Calculations on ScBi3O6 (R3) with PBE (remark: doubtful) yield a hole effective mass (harmonic mean over directions) of 1.488 m₀.

With PBE, we obtain for IrNi3Ge2Si2 (Pm, #6) an enthalpy of formation of -0.4 eV atom⁻¹.

Calculations on MgCdZn4O6 (P3m1) with CHGNet 0.3.0 (machine-learned potential) (remark: without LO-TO splitting) yield a highest Γ-point phonon frequency of 536 1/cm.

Calculations on TaNbRu2 (P4/mmm, #123) with PBE yield an electronic DOS in a window of about ±0.2 eV centered on the Fermi energy of 0.861 states/eV per atom.

With PBEsol, we obtain for MgCoO2 (Cm) (remark: not the ground state) a net magnetic moment μ of 0.8 μB/atom.

With PBEsol, we obtain for IrNiSi (F-43m, #216) an electronic DOS in a window of about ±0.2 eV centered on the Fermi energy of 0.812 states/eV per atom and an average electron speed at the Fermi level of 3.608 10⁵ m/s.

Calculations on B2Al4N3Sb3 (P3m1) with LDA yield a calculated bandgap of 0.0 eV.

Calculations on KYSTe (R3m, #160) with PBE yield a calculated bandgap of 1.3 eV.

With HSE06@PBE, we obtain for GaBN2 (P-62m, #189) a calculated bandgap of 3.5 eV.

With PBE, we obtain for Sc5InN6 (C2/m) a hole effective mass (harmonic mean over directions) of 0.509 m₀.

Calculations on Hf2ZrTi2N5 (I4/mmm, #139) (biaxial ε∥ = +0.75%, (001) plane) with PBEsol yield an average volume per atom of 11 Å^3/atom.

With PBE+D3, we obtain for hcp gold (biaxial ε∥ = +0.8%, (11-20) plane) (remark: doubtful) an electronic DOS in a window of about ±0.2 eV centered on the Fermi energy of 0.307 states/eV per atom and an energy relative to the unstrained structure of -0.657 meV atom⁻¹.

With PBEsol, we obtain for PbGe3 (P-6m2, #187) an enthalpy of formation of 0.2 eV atom⁻¹.

With PET-MAD-S 1.6 (machine-learned potential), we obtain for Ti4AlN3 (P6_3/mmc, #194) (under uniaxial strain of +2.4% in the [11-20] direction, other dimensions fixed) an energy relative to the unstrained structure of 6.966 meV atom⁻¹ and a uniaxial stress (tension positive) of 8.117 GPa.

Calculations on 4H-barium manganese trioxide (biaxial ε∥ = +1.5%, (11-20) plane) with PBEsol (remark: not the ground state) yield a conduction-band effective mass of 0.66 m₀.

With LDA, we obtain for TeSe3 (P4/mmm) an average electron speed at the Fermi level of 12.83 10⁵ m/s.

With PBE+D3, we obtain for Cd2SSe (R3m, #160) (biaxial ε∥ = +0.5%, (0001) plane) (remark: without LO-TO splitting) a highest Γ-point phonon frequency of 258 1/cm.

With PET-OMat-S (machine-learned potential), we obtain for Mg6SSe4Te (P3m1) an incompressibility of 43 GPa.

Calculations on Ga3AlAs3Bi (Amm2, #38) with PET-OMAD-S+D3(BJ) (machine-learned potential) yield a lowest optical phonon frequency at Γ (imaginary shown as negative) of 24.42 1/cm.

Calculations on a 2D form of MoReS3Se (uniaxial strain of +0.75% parallel to the shortest primitive vector) with PBE yield an electronic DOS in a window of about ±0.2 eV centered on the Fermi energy of 0.492 states/eV per atom.

Calculations on In2Ga3As5 (R3m) with r2SCAN+rVV10 (remark: doubtful: it includes the strain energy of another functional's geometry) yield an enthalpy of formation of -0.4 eV atom⁻¹.

Calculations on wurtzite aluminium nitride (at the lattice parameters of GaN) with PBE yield a calculated bandgap of 3.3 eV. Experiment gives unstrained AlN (wurtzite, P63mc) a band gap of 6.0 eV (300 K).

With PBE+D3(BJ), we obtain for In2GaP2As (P3m1, #156) an average volume per atom of 25 Å^3/atom.

Calculations on Ga4HfGeSi2O14 (Cm) with HSE06 yield a calculated bandgap of 4.8 eV.

With PBE, we obtain for a 2D form of WMoSe4 (biaxially strained in plane by +1.2%) a calculated minimum direct band gap of 1.478 eV.

Calculations on Pb2TiNbO6 (P4/mmm, #123) with MACE-MPA-0 (machine-learned potential) (remark: without LO-TO splitting) yield a highest Γ-point phonon frequency of 455 1/cm.

Calculations on NiCu9 (P-6m2, #187) (+1% strain applied along the [11-20] axis) with PBEsol yield an average volume per atom of 11 Å^3/atom.

Calculations on TiSeTe (P-3m1) with PBE+D3(BJ) yield a unit-cell parameter a of 3.565 Å, a cell length c of 12.82 Å, a density of 5.989 g/cm3, a mean distance to the closest neighbouring atom of 2.622 Å, a distance from tellurium to the closest atom in its first coordination shell of 2.794 Å and a distance from Te to its farthest first-shell neighbor of 2.794 Å. As measured, TiSeTe (CdI2 type, P-3m1) has a density of 5.79 g/cm³ (X-ray diffraction).

Calculations on ZrPdNi2Si4 (Pm, #6) (biaxial ε∥ = +1.5%, (001) plane) with PBEsol yield a unit-cell parameter a of 5.521 Å, a b-axis length of 3.674 Å, a cell length c of 11.17 Å, a density of 6.307 g/cm3, a mean distance to the closest neighbouring atom of 2.371 Å and a distance from zirconium to the closest atom in its first coordination shell of 2.692 Å.

With PET-OMat-S (machine-learned potential), we obtain for SrYMg4 (P6_3mc, #186) a lowest optical phonon frequency at Γ (imaginary shown as negative) of 58.61 1/cm.

With r2SCAN, we obtain for Lu2TaPO8 (Cm, #8) a hole effective mass (harmonic mean over directions) of 2.946 m₀.

With PBE, we obtain for TiNbN2 (I4_1/amd, #141) a unit-cell parameter a of 4.341 Å, a cell length c of 8.678 Å, a density of 6.856 g/cm3 and a mean distance to the closest neighbouring atom of 2.138 Å.